Computed values

Task: estimate the rev-vdW-DF2//r2SCAN+rVV10 result for the reaction N-H* + Hf(NMe2)4 → N-Hf(NMe2)3* + HNMe2 (Hf(NMe2)4 = tetrakis(dimethylamido)hafnium) at a full inhibitor layer of (3-aminopropyl)triethoxysilane (bound by APTES → SiC9H22NO3* + H*; 1.7 per nm²) on a-Si3N4 with an areal density of 4.3 per nm² for NH2 and 4.3 per nm² for NH (in-plane cell area 1.16 nm²) (remark: not checked against measurements; an unconfirmed saddle; its edge-sharing tetrahedra may be unusually reactive; one patch of a glass that a learned potential made; the reference layer relaxed to a lower form; the slab has a lower form).
Answer: TS energy relative to separated reactants 0.24 eV, activation barrier from the adsorbed state 1.04 eV and inhibitor-induced shift in transition-state energy (inhibited minus uninhibited surface, each at its best site) 0.88 eV

Task: estimate the r2SCAN+rVV10 result for the reaction [C8H17O3P]H* + HfCp(NMe2)3 → [C8H17O3P]Hf(C5H5)(NMe2)2* + HNMe2 (HfCp(NMe2)3 = (cyclopentadienyl)tris(dimethylamido)hafnium) at a full inhibitor layer of octylphosphonic acid (bound by OctPO3H2 + OH* → PC8H17O3* + H* + H2O; 5.0 per nm²) on amorphous HfO2 with 6.7 OH per nm² (1.19 nm² cell) (remark: not checked against measurements; from a constrained structure, not a true saddle; one patch of a glass that a learned potential made; the reference layer relaxed to a lower form).
Answer: TS energy relative to separated reactants 6.97 eV and activation barrier from the adsorbed state 7.60 eV

Task: estimate the optB88-vdW//r2SCAN+rVV10 result for the reaction [C8H17O3P]H* + RuO4 → [C8H17O3P]RuO3(OH)* at a full inhibitor layer of octylphosphonic acid (bound by OctPO3H2 → PC8H18O3* + ½ H2; 5.4 per nm²), less one molecule per cell, on bare (111) face of copper (in-plane cell area 1.48 nm²) (remark: not checked against measurements; the reference layer relaxed to a lower form; the top may be a constrained point on the way into the layer).
Answer: TS energy relative to separated reactants -0.15 eV

Q: What does optB88-vdW//r2SCAN+rVV10 give for the reaction [C5H7O2]* + Ru(EtCp)(NC4H4) → EtCp* + [C5H7O2]Ru(NC4H4)* (Ru(EtCp)(NC4H4) = (ethylcyclopentadienyl)(pyrrolyl)ruthenium) at a full inhibitor layer of acetylacetone (enol) (bound by Hacac → C5H7O2* + ½ H2; 3.4 per nm²) on pristine TiN(100) (in-plane cell area 1.78 nm²) (remark: not checked against measurements; from a constrained structure, not a true saddle; its electronic state is in doubt)?
A: The TS energy relative to separated reactants is 6.10 eV and the activation barrier from the adsorbed state is 6.82 eV.

Task: estimate the rev-vdW-DF2//r2SCAN+rVV10 result for the reaction C4H7O* + H2 → butanal + H* at a full inhibitor layer of butanal (bound by butanal → C4H7O* + ½ H2; 6.1 per nm²) on bare Co(0001) (1.47 nm² cell) (remark: r2SCAN+rVV10 missed its lab check on layers' densities and losses; a higher saddle may lie on the way; the reference surface relaxed to a lower form; the surface rearranged as it relaxed).
Answer: TS energy relative to separated reactants 0.08 eV

Task: estimate the ωB97M-V//r2SCAN+rVV10 result for the reaction O-H* + Mn(iPr-amd)2 → O-Mn(iPr-amd)* + HiPr-amd (Mn(iPr-amd)2 = bis(N,N'-diisopropylacetamidinato)manganese) at a full inhibitor layer of (dimethylamino)trimethylsilane (bound by SiMe3(NMe2) + H* → SiC3H9* + C2H7N; 2.8 per nm²) on amorphous SiO2 surface bearing 4.1 OH groups per nm² (in-plane cell area 1.45 nm²) (remark: not checked against measurements; a higher saddle may lie on the way; one patch of a glass that a learned potential made; the slab has a lower form).
Answer: TS energy relative to separated reactants 1.72 eV and activation barrier from the adsorbed state 2.79 eV

Q: What does r2SCAN+rVV10 give for the reaction MoF6 → MoF5* + F* at a full inhibitor layer of acetic acid (bound by AcOH → C2H3O* + O* + ½ H2; 3.9 per nm²) on bare (110) face of molybdenum (in-plane cell area 1.54 nm²) (remark: not checked against measurements; from a constrained structure, not a true saddle)?
A: The TS energy relative to separated reactants is -1.52 eV and the inhibitor-induced shift in transition-state energy (inhibited minus uninhibited surface, each at its best site) is 1.87 eV.

Q: What does r2SCAN+rVV10 give for the reaction Al(iBu)3 → C12H26Al* + H* (by C-H scission; Al(iBu)3 = triisobutylaluminium) at a full inhibitor layer of (dimethylamino)trimethylsilane (bound by SiMe3(NMe2) → SiC5H14N* + ½ H2; 2.0 per nm²) on bare (110) face of tungsten (in-plane cell area 1.48 nm²) (remark: not checked against measurements; the inhibitors move aside, over an unknown barrier)?
A: The TS energy relative to separated reactants is 0.76 eV, the activation barrier from the adsorbed state is 1.60 eV, the inhibitor-induced shift in transition-state energy (inhibited minus uninhibited surface, each at its best site) is 3.45 eV and the energy change of reaction from isolated reactants to adsorbed products is -0.30 eV.

Q: What does rev-vdW-DF2//r2SCAN+rVV10 give for the reaction [C9H22NO3Si]* + Ru(tmm)(CO)3 → [C9H22NO3Si]Ru(tmm)(CO)2* + CO (Ru(tmm)(CO)3 = tricarbonyl(trimethylenemethane)ruthenium) at a full inhibitor layer of (3-aminopropyl)triethoxysilane (bound by APTES → SiC9H22NO3* + ½ H2; 1.3 per nm²) on bare (0001) face of ruthenium (in-plane cell area 1.57 nm²) (remark: not checked against measurements; from a constrained structure, not a true saddle)?
A: The TS energy relative to separated reactants is 1.92 eV and the activation barrier from the adsorbed state is 2.40 eV.

Q: What does rev-vdW-DF2//r2SCAN+rVV10 give for the reaction HfCp(NMe2)3 → Hf(C5H5)(NMe2)2* + NMe2* (HfCp(NMe2)3 = (cyclopentadienyl)tris(dimethylamido)hafnium) on hydroxylated (0001) surface of wurtzite ZnO with 5.6 bridging OH groups per nm² (in-plane cell area 1.08 nm²) (remark: r2SCAN+rVV10 missed its lab check on barriers; the polar slab has an unscreened field; the saddle may be that of another motion)?
A: The TS energy relative to separated reactants is -1.15 eV.

Task: estimate the ωB97M-V//r2SCAN+rVV10 result for the reaction Mo(NMe2)3* + H2 → MoH(NMe2)2* + HNMe2 (with further changes of bonds) on hydroxylated monoclinic ZrO2(-111), with 4.5 bridging OH per nm², carrying the product of O-H* + Mo(NMe2)4 → O-Mo(NMe2)3* + HNMe2 (in-plane cell area 1.33 nm²) (remark: not checked against measurements; a barrierless path may exist; the precursor's own reaction is doubtful).
Answer: TS energy relative to separated reactants 0.74 eV